First-principles data

* Ti7AgGa2 [P4/mmm]: PBEsol compression modulus 126 GPa
* BiZn3O3F5 [P2_1/m]: r²SCAN+rVV10 compression modulus 124 GPa
* Hf2PdN [P4/nmm]: r²SCAN compression modulus 198 GPa
* Chevrel-phase MgMo3Se4 [P-1]: r²SCAN+rVV10 compression modulus 73 GPa